Relaxed structures from a DFT study of Mg on Zr's site at the prismatic ⟨a⟩ edge dislocation in Zr (P63/mmc)

They can include metastable forms and reference structures, such as a clean host or a free molecule. Learned potentials proposed many of the starting structures, and made any amorphous part.

The defect in the dipole's cell (MgZr647), relaxed in PBEsol with the first 422 atoms held:
648
Lattice="42.8226 0 0 1.4974 33.2304 0 0 0 10.2462" pbc="T T T"
Zr 22.397 1.718 0.001
Zr 19.105 1.843 0.001
Zr 42.098 1.768 0.001
Zr 2.595 1.905 0.001
Zr 5.899 1.98 0.001
Zr 9.207 1.999 0
Zr 12.515 1.992 0
Zr 15.815 1.95 0.001
Zr 27.325 4.314 0.002
Zr 37.131 4.336 0.002
Zr 24.057 4.397 0.002
Zr 40.414 4.427 0.001
Zr 20.778 4.509 0.001
Zr 0.894 4.551 0.001
Zr 17.471 4.646 0.001
Zr 4.231 4.682 0.001
Zr 7.544 4.727 0
Zr 10.853 4.735 0
Zr 14.162 4.714 0.001
Zr 28.981 7.032 0.002
Zr 32.212 7.011 0.002
Zr 35.45 7.041 0.002
Zr 25.745 7.098 0.002
Zr 38.702 7.116 0.001
Zr 22.488 7.199 0.002
Zr 41.988 7.227 0.001
Zr 19.185 7.325 0.002
Zr 2.51 7.369 0
Zr 5.886 7.537 -0.001
Zr 15.815 7.493 0.002
Zr 9.193 7.571 0
Zr 12.492 7.559 0
Zr 27.467 9.833 0.002
Zr 30.615 9.784 0.002
Zr 33.768 9.786 0.002
Zr 36.917 9.84 0.002
Zr 24.33 9.92 0.002
Zr 40.05 9.937 0.001
Zr 21.213 10.041 0.002
Zr 43.151 10.082 0
Zr 18.153 10.219 0.001
Zr 3.355 10.304 0
Zr 6.324 10.525 0
Zr 15.158 10.459 0
Zr 9.267 10.57 -0.001
Zr 12.204 10.558 0.001
Zr 29.077 12.608 0.002
Zr 32.178 12.577 0.002
Zr 35.278 12.61 0.002
Zr 25.98 12.685 0.002
Zr 38.373 12.695 0.002
Zr 22.896 12.801 0.002
Zr 41.447 12.831 0.001
Zr 1.659 13.036 0
Zr 19.847 12.976 0.001
Zr 4.687 13.236 0
Zr 16.818 13.181 0.001
Zr 7.727 13.33 0
Zr 10.751 13.344 0
Zr 13.777 13.309 0.001
Zr 24.507 15.57 0.001
Zr 21.46 15.733 0.001
Zr 42.86 15.772 0.001
Zr 18.414 15.911 0.001
Zr 3.085 15.954 0
Zr 15.351 16.044 0
Zr 6.154 16.076 0
Zr 9.221 16.135 0
Zr 12.281 16.124 0
Zr 23.054 18.491 0.001
Zr 1.485 18.677 0.001
Zr 19.999 18.65 0.001
Zr 4.565 18.797 0
Zr 16.923 18.771 0
Zr 7.654 18.88 0
Zr 10.747 18.906 0
Zr 13.839 18.861 0
Zr 21.606 21.376 0
Zr 2.952 21.513 0.001
Zr 18.519 21.497 0
Zr 6.061 21.604 0
Zr 12.302 21.647 0
Zr 15.416 21.59 0
Zr 9.18 21.653 0
Zr 20.145 24.205 0
Zr 4.434 24.31 0.001
Zr 17.028 24.303 0
Zr 7.579 24.374 0
Zr 10.735 24.395 0
Zr 13.888 24.37 0
Zr 18.805 26.991 0
Zr 5.873 27.066 0.001
Zr 9.109 27.109 0
Zr 12.341 27.111 0
Zr 15.57 27.069 0
Zr 20.538 29.638 0
Zr 4.163 29.723 0.001
Zr 17.263 29.738 0
Zr 7.441 29.791 0
Zr 10.717 29.817 0
Zr 13.992 29.8 0
Zr 22.217 32.285 0.001
Zr 2.478 32.367 0.001
Zr 18.929 32.405 0.001
Zr 5.774 32.464 0.001
Zr 9.064 32.509 0
Zr 12.359 32.514 0
Zr 15.648 32.483 0.001
Zr 20.722 0.927 2.562
Zr 0.959 1.019 2.562
Zr 17.437 1.04 2.562
Zr 4.252 1.104 2.562
Zr 7.548 1.144 2.562
Zr 10.858 1.146 2.562
Zr 14.158 1.115 2.562
Zr 25.674 3.481 2.563
Zr 38.778 3.525 2.563
Zr 22.4 3.577 2.563
Zr 42.074 3.641 2.563
Zr 19.111 3.702 2.562
Zr 2.565 3.772 2.562
Zr 5.868 3.815 2.562
Zr 9.192 3.811 2.562
Zr 12.52 3.81 2.562
Zr 15.829 3.793 2.562
Zr 30.59 6.118 2.563
Zr 33.822 6.127 2.563
Zr 24.126 6.227 2.563
Zr 27.36 6.154 2.563
Zr 37.06 6.177 2.563
Zr 20.871 6.325 2.563
Zr 40.314 6.259 2.563
Zr 0.78 6.364 2.562
Zr 4.149 6.444 2.561
Zr 7.514 6.436 2.561
Zr 10.855 6.436 2.562
Zr 14.204 6.439 2.563
Zr 17.565 6.43 2.563
Zr 32.183 8.837 2.564
Zr 25.886 8.916 2.563
Zr 29.029 8.854 2.564
Zr 35.339 8.866 2.564
Zr 38.481 8.937 2.563
Zr 22.765 9.011 2.563
Zr 41.598 9.038 2.562
Zr 19.672 9.122 2.563
Zr 1.852 9.156 2.561
Zr 7.788 9.242 2.561
Zr 10.742 9.245 2.56
Zr 13.693 9.245 2.559
Zr 4.849 9.253 2.56
Zr 16.643 9.253 2.563
Zr 27.494 11.63 2.563
Zr 30.61 11.58 2.564
Zr 33.733 11.583 2.563
Zr 36.851 11.641 2.563
Zr 24.39 11.719 2.563
Zr 39.957 11.738 2.563
Zr 21.299 11.835 2.563
Zr 43.042 11.869 2.562
Zr 3.256 12.031 2.561
Zr 18.245 11.991 2.562
Zr 6.252 12.135 2.561
Zr 9.245 12.12 2.561
Zr 12.247 12.128 2.562
Zr 15.234 12.129 2.562
Zr 25.983 14.445 2.563
Zr 22.905 14.56 2.562
Zr 41.419 14.58 2.563
Zr 19.847 14.716 2.562
Zr 1.649 14.751 2.562
Zr 4.686 14.91 2.562
Zr 16.806 14.877 2.562
Zr 7.721 14.977 2.562
Zr 10.741 14.984 2.562
Zr 13.764 14.97 2.562
Zr 21.44 17.472 2.562
Zr 18.396 17.64 2.562
Zr 3.083 17.668 2.562
Zr 6.146 17.778 2.561
Zr 9.209 17.829 2.561
Zr 12.265 17.821 2.561
Zr 15.333 17.754 2.562
Zr 20.008 20.408 2.561
Zr 16.929 20.532 2.562
Zr 4.534 20.555 2.562
Zr 7.631 20.631 2.562
Zr 13.832 20.615 2.561
Zr 10.731 20.654 2.562
Zr 18.584 23.295 2.561
Zr 6 23.404 2.562
Zr 12.303 23.443 2.561
Zr 15.45 23.387 2.561
Zr 9.15 23.45 2.561
Zr 20.449 26.014 2.561
Zr 4.234 26.131 2.562
Zr 17.187 26.119 2.561
Zr 7.483 26.199 2.562
Zr 10.718 26.221 2.562
Zr 13.95 26.192 2.561
Zr 18.88 28.819 2.561
Zr 5.808 28.908 2.562
Zr 15.611 28.906 2.561
Zr 9.079 28.956 2.562
Zr 12.346 28.957 2.561
Zr 20.542 31.496 2.562
Zr 4.143 31.59 2.562
Zr 17.265 31.596 2.562
Zr 7.425 31.656 2.562
Zr 10.708 31.683 2.562
Zr 13.991 31.662 2.562
Zr 22.397 1.718 5.124
Zr 19.105 1.843 5.124
Zr 42.098 1.768 5.124
Zr 2.595 1.905 5.124
Zr 5.899 1.98 5.124
Zr 9.207 1.999 5.123
Zr 12.515 1.992 5.123
Zr 15.815 1.95 5.124
Zr 27.325 4.314 5.125
Zr 37.131 4.336 5.125
Zr 24.057 4.397 5.125
Zr 40.414 4.427 5.124
Zr 20.778 4.509 5.124
Zr 0.894 4.551 5.124
Zr 17.471 4.646 5.124
Zr 4.231 4.682 5.124
Zr 7.544 4.728 5.123
Zr 10.853 4.735 5.123
Zr 14.162 4.714 5.124
Zr 28.981 7.032 5.125
Zr 32.212 7.011 5.125
Zr 35.45 7.041 5.125
Zr 25.745 7.098 5.125
Zr 38.702 7.116 5.125
Zr 22.489 7.199 5.125
Zr 41.988 7.227 5.124
Zr 19.185 7.325 5.125
Zr 2.51 7.369 5.123
Zr 5.886 7.537 5.122
Zr 15.815 7.493 5.125
Zr 9.193 7.571 5.123
Zr 12.492 7.559 5.123
Zr 27.467 9.833 5.125
Zr 30.615 9.784 5.125
Zr 33.768 9.786 5.125
Zr 36.917 9.84 5.125
Zr 24.33 9.92 5.125
Zr 40.05 9.937 5.124
Zr 21.213 10.041 5.125
Zr 43.151 10.082 5.123
Zr 18.153 10.219 5.124
Zr 3.355 10.304 5.123
Zr 6.324 10.525 5.123
Zr 15.158 10.459 5.123
Zr 9.267 10.57 5.123
Zr 12.204 10.558 5.124
Zr 29.077 12.608 5.125
Zr 32.178 12.577 5.125
Zr 35.278 12.609 5.125
Zr 25.98 12.685 5.125
Zr 38.373 12.694 5.125
Zr 22.896 12.801 5.125
Zr 41.447 12.831 5.124
Zr 1.659 13.036 5.123
Zr 19.847 12.975 5.125
Zr 4.687 13.236 5.123
Zr 16.818 13.181 5.124
Zr 7.727 13.33 5.123
Zr 10.75 13.344 5.123
Zr 13.776 13.309 5.124
Zr 24.507 15.57 5.124
Zr 21.46 15.733 5.124
Zr 42.86 15.772 5.124
Zr 18.414 15.911 5.124
Zr 3.085 15.954 5.123
Zr 15.351 16.044 5.124
Zr 6.154 16.076 5.123
Zr 9.221 16.135 5.123
Zr 12.281 16.124 5.123
Zr 23.054 18.491 5.124
Zr 1.485 18.677 5.124
Zr 19.999 18.65 5.124
Zr 4.565 18.797 5.123
Zr 16.923 18.771 5.124
Zr 7.654 18.88 5.123
Zr 10.747 18.906 5.123
Zr 13.839 18.861 5.123
Zr 21.606 21.376 5.123
Zr 2.952 21.513 5.124
Zr 18.519 21.497 5.123
Zr 6.061 21.604 5.123
Zr 12.302 21.647 5.123
Zr 15.416 21.59 5.123
Zr 9.18 21.653 5.123
Zr 20.145 24.205 5.123
Zr 4.434 24.31 5.124
Zr 17.028 24.303 5.123
Zr 7.579 24.374 5.123
Zr 10.735 24.395 5.123
Zr 13.888 24.37 5.123
Zr 18.805 26.991 5.123
Zr 5.873 27.066 5.124
Zr 9.109 27.109 5.123
Zr 12.341 27.111 5.123
Zr 15.57 27.069 5.123
Zr 20.538 29.638 5.123
Zr 4.163 29.723 5.124
Zr 17.263 29.738 5.123
Zr 7.441 29.791 5.123
Zr 10.717 29.817 5.123
Zr 13.992 29.8 5.123
Zr 22.217 32.285 5.124
Zr 2.478 32.367 5.124
Zr 18.929 32.405 5.124
Zr 5.774 32.464 5.124
Zr 9.064 32.509 5.124
Zr 12.359 32.514 5.123
Zr 15.648 32.483 5.124
Zr 20.722 0.927 7.685
Zr 0.959 1.019 7.685
Zr 17.437 1.04 7.685
Zr 4.252 1.104 7.685
Zr 7.547 1.144 7.685
Zr 10.857 1.146 7.685
Zr 14.158 1.115 7.685
Zr 25.674 3.481 7.686
Zr 38.778 3.526 7.686
Zr 22.4 3.577 7.686
Zr 42.074 3.641 7.686
Zr 19.111 3.702 7.685
Zr 2.565 3.772 7.686
Zr 5.868 3.815 7.685
Zr 9.192 3.811 7.685
Zr 12.52 3.81 7.685
Zr 15.829 3.793 7.685
Zr 30.59 6.118 7.686
Zr 33.822 6.127 7.686
Zr 24.126 6.227 7.686
Zr 27.36 6.154 7.686
Zr 37.06 6.177 7.686
Zr 20.871 6.325 7.686
Zr 40.314 6.259 7.686
Zr 0.78 6.364 7.685
Zr 4.149 6.444 7.684
Zr 7.513 6.436 7.684
Zr 10.855 6.436 7.685
Zr 14.203 6.439 7.686
Zr 17.565 6.43 7.686
Zr 32.183 8.837 7.687
Zr 25.886 8.916 7.686
Zr 29.029 8.854 7.687
Zr 35.339 8.866 7.687
Zr 38.481 8.937 7.686
Zr 22.765 9.011 7.686
Zr 41.598 9.038 7.685
Zr 19.672 9.122 7.686
Zr 1.852 9.156 7.684
Zr 7.788 9.242 7.684
Zr 10.742 9.245 7.683
Zr 13.693 9.245 7.682
Zr 4.849 9.253 7.683
Zr 16.643 9.253 7.686
Zr 27.495 11.63 7.686
Zr 30.61 11.58 7.687
Zr 33.733 11.583 7.687
Zr 36.851 11.641 7.686
Zr 24.39 11.719 7.686
Zr 39.957 11.738 7.686
Zr 21.299 11.835 7.686
Zr 43.042 11.869 7.685
Zr 3.256 12.031 7.684
Zr 18.245 11.991 7.685
Zr 6.252 12.135 7.684
Zr 9.245 12.12 7.684
Zr 12.247 12.129 7.685
Zr 15.234 12.129 7.685
Zr 25.983 14.445 7.686
Zr 22.905 14.56 7.686
Zr 41.419 14.58 7.686
Zr 19.847 14.716 7.685
Zr 1.649 14.751 7.685
Zr 4.686 14.91 7.685
Zr 16.806 14.877 7.685
Zr 7.721 14.977 7.685
Zr 10.741 14.984 7.685
Zr 13.764 14.969 7.685
Zr 21.44 17.472 7.685
Zr 18.396 17.64 7.685
Zr 3.083 17.668 7.685
Zr 6.146 17.778 7.684
Zr 9.209 17.829 7.684
Zr 12.265 17.821 7.684
Zr 15.333 17.754 7.685
Zr 20.008 20.408 7.684
Zr 16.929 20.532 7.684
Zr 4.534 20.555 7.685
Zr 7.631 20.631 7.685
Zr 13.832 20.615 7.684
Zr 10.731 20.654 7.685
Zr 18.584 23.295 7.684
Zr 6 23.404 7.685
Zr 12.303 23.443 7.684
Zr 15.45 23.387 7.684
Zr 9.15 23.45 7.684
Zr 20.449 26.014 7.684
Zr 4.234 26.131 7.685
Zr 17.187 26.119 7.684
Zr 7.483 26.199 7.685
Zr 10.719 26.221 7.684
Zr 13.95 26.192 7.684
Zr 18.88 28.819 7.685
Zr 5.808 28.908 7.685
Zr 15.611 28.906 7.684
Zr 9.079 28.956 7.684
Zr 12.346 28.957 7.685
Zr 20.542 31.496 7.685
Zr 4.143 31.59 7.685
Zr 17.265 31.596 7.685
Zr 7.425 31.656 7.685
Zr 10.708 31.683 7.685
Zr 13.991 31.662 7.685
Zr 25.671 1.623 0.002
Zr 28.945 1.566 0.002
Zr 32.23 1.557 0
Zr 35.516 1.587 0.002
Zr 38.798 1.658 0.001
Zr 30.589 4.273 0.002
Zr 33.858 4.282 0.002
Zr 30.638 15.405 0.001
Zr 33.694 15.402 0.001
Zr 27.571 15.465 0.001
Zr 36.756 15.468 0.002
Zr 39.818 15.588 0.001
Zr 26.095 18.337 0.001
Zr 29.137 18.253 0
Zr 38.214 18.34 0.001
Zr 41.25 18.513 0.001
Zr 27.665 21.097 0.002
Zr 30.653 21.096 0
Zr 33.65 21.148 0.006
Zr 36.639 21.093 0.002
Zr 24.656 21.22 0
Zr 39.636 21.232 0
Zr 42.684 21.391 0.002
Zr 26.261 23.972 0.001
Zr 29.213 23.985 0.013
Zr 38.025 23.981 0.021
Zr 23.236 24.093 0.001
Zr 41.043 24.102 0.001
Zr 1.31 24.213 0.003
Zr 25.376 26.791 -0.001
Zr 28.744 26.788 0.002
Zr 32.082 26.811 0.003
Zr 38.792 26.787 0.002
Zr 22.064 26.891 0
Zr 42.162 26.887 0.002
Zr 2.623 26.989 0.001
Zr 27.114 29.427 0.003
Zr 30.428 29.425 0.006
Zr 37.067 29.426 0.006
Zr 23.828 29.511 0.001
Zr 40.372 29.472 0.001
Zr 43.692 29.613 0.002
Zr 28.781 32.109 0.003
Zr 32.084 32.094 0
Zr 38.688 32.14 0.003
Zr 25.502 32.176 0.002
Zr 41.982 32.23 0.002
Zr 27.293 0.741 2.563
Zr 30.586 0.724 2.563
Zr 33.875 0.734 2.563
Zr 24.011 0.811 2.562
Zr 37.166 0.783 2.563
Zr 40.464 0.885 2.563
Zr 28.945 3.428 2.563
Zr 32.221 3.42 2.563
Zr 35.497 3.452 2.563
Zr 32.159 14.319 2.564
Zr 29.067 14.359 2.563
Zr 35.255 14.357 2.564
Zr 38.342 14.452 2.564
Zr 30.624 17.092 2.563
Zr 33.683 17.085 2.563
Zr 27.555 17.17 2.563
Zr 36.749 17.166 2.563
Zr 24.489 17.298 2.562
Zr 39.818 17.302 2.563
Zr 42.862 17.495 2.562
Zr 29.125 19.905 2.562
Zr 32.156 19.856 2.563
Zr 35.16 19.887 2.563
Zr 26.085 20.027 2.562
Zr 38.213 20.016 2.563
Zr 23.056 20.228 2.561
Zr 41.235 20.235 2.563
Zr 1.454 20.43 2.563
Zr 30.693 22.621 2.563
Zr 33.615 22.586 2.563
Zr 36.551 22.684 2.563
Zr 27.747 22.751 2.562
Zr 24.754 22.982 2.561
Zr 39.526 22.971 2.564
Zr 21.698 23.168 2.561
Zr 42.569 23.181 2.563
Zr 2.861 23.314 2.563
Zr 27.129 25.725 2.561
Zr 30.436 25.65 2.563
Mg 33.757 25.661 2.562
Zr 37.075 25.701 2.562
Zr 23.76 25.888 2.561
Zr 40.438 25.896 2.563
Zr 43.777 26.027 2.563
Zr 28.8 28.514 2.562
Zr 32.118 28.515 2.563
Zr 35.377 28.525 2.562
Zr 25.478 28.571 2.562
Zr 38.702 28.567 2.563
Zr 22.163 28.705 2.562
Zr 42.048 28.708 2.563
Zr 2.527 28.824 2.562
Zr 30.439 31.24 2.563
Zr 33.739 31.239 2.563
Zr 27.133 31.27 2.562
Zr 37.033 31.264 2.562
Zr 40.344 31.344 2.562
Zr 23.838 31.37 2.562
Zr 43.669 31.486 2.562
Zr 25.671 1.623 5.124
Zr 28.945 1.565 5.124
Zr 32.231 1.556 5.126
Zr 35.516 1.587 5.124
Zr 38.798 1.658 5.124
Zr 30.589 4.273 5.125
Zr 33.858 4.282 5.125
Zr 30.638 15.405 5.125
Zr 33.694 15.402 5.126
Zr 27.571 15.465 5.126
Zr 36.756 15.468 5.125
Zr 39.818 15.588 5.125
Zr 32.162 18.246 5.129
Zr 26.095 18.337 5.124
Zr 29.137 18.253 5.125
Zr 35.172 18.26 5.128
Zr 38.214 18.34 5.124
Zr 41.25 18.513 5.125
Zr 27.664 21.097 5.123
Zr 30.652 21.098 5.126
Zr 33.649 21.146 5.119
Zr 36.638 21.094 5.124
Zr 24.655 21.22 5.124
Zr 39.635 21.233 5.127
Zr 42.683 21.391 5.124
Zr 26.26 23.971 5.122
Zr 29.211 23.984 5.115
Zr 38.023 23.983 5.108
Zr 23.236 24.093 5.122
Zr 41.043 24.102 5.128
Zr 1.31 24.213 5.124
Zr 25.377 26.791 5.124
Zr 28.747 26.788 5.12
Zr 32.085 26.811 5.123
Zr 35.428 26.816 5.13
Zr 38.794 26.787 5.125
Zr 22.064 26.891 5.123
Zr 42.162 26.887 5.124
Zr 2.623 26.989 5.124
Zr 27.114 29.426 5.122
Zr 30.429 29.425 5.12
Zr 33.752 29.422 5.136
Zr 37.067 29.427 5.119
Zr 23.828 29.511 5.123
Zr 40.373 29.472 5.125
Zr 43.692 29.613 5.124
Zr 28.782 32.109 5.123
Zr 32.084 32.094 5.126
Zr 35.393 32.103 5.128
Zr 38.688 32.14 5.122
Zr 25.502 32.176 5.123
Zr 41.982 32.23 5.123
Zr 32.142 23.988 5.153
Zr 35.113 23.988 5.181
Zr 27.289 0.74 7.686
Zr 30.58 0.723 7.686
Zr 33.879 0.736 7.686
Zr 24.009 0.812 7.685
Zr 37.169 0.781 7.686
Zr 40.465 0.885 7.686
Zr 28.943 3.428 7.686
Zr 32.22 3.42 7.686
Zr 35.499 3.452 7.686
Zr 32.161 14.323 7.687
Zr 29.069 14.36 7.686
Zr 35.254 14.36 7.687
Zr 38.341 14.452 7.687
Zr 30.623 17.101 7.686
Zr 33.684 17.102 7.686
Zr 27.555 17.175 7.686
Zr 36.75 17.17 7.686
Zr 24.489 17.299 7.685
Zr 39.817 17.303 7.686
Zr 42.862 17.494 7.685
Zr 29.128 19.914 7.685
Zr 32.152 19.879 7.686
Zr 35.169 19.897 7.686
Zr 26.086 20.03 7.685
Zr 38.211 20.015 7.686
Zr 23.056 20.229 7.684
Zr 41.237 20.237 7.686
Zr 1.455 20.43 7.686
Zr 30.692 22.662 7.687
Zr 33.619 22.69 7.685
Zr 36.572 22.709 7.686
Zr 27.742 22.755 7.686
Zr 24.753 22.987 7.685
Zr 39.532 22.985 7.687
Zr 21.699 23.168 7.684
Zr 42.574 23.182 7.686
Zr 2.862 23.314 7.686
Zr 27.127 25.726 7.684
Zr 30.459 25.667 7.685
Zr 33.742 25.709 7.687
Zr 37.029 25.696 7.687
Zr 23.757 25.888 7.684
Zr 40.45 25.901 7.687
Zr 43.779 26.027 7.686
Zr 28.781 28.513 7.685
Zr 32.073 28.497 7.686
Zr 35.412 28.518 7.686
Zr 25.47 28.572 7.685
Zr 38.708 28.563 7.686
Zr 22.162 28.705 7.685
Zr 42.054 28.708 7.686
Zr 2.528 28.824 7.685
Zr 30.423 31.239 7.686
Zr 33.735 31.248 7.686
Zr 27.124 31.271 7.685
Zr 37.049 31.264 7.686
Zr 40.349 31.347 7.686
Zr 23.835 31.371 7.685
Zr 43.67 31.487 7.686
Zr 32.162 18.246 10.243
Zr 35.172 18.26 10.244
Zr 32.142 23.988 10.223
Zr 35.115 23.989 10.197
Zr 35.425 26.817 10.24
Zr 33.75 29.422 10.236
Zr 35.392 32.103 10.244
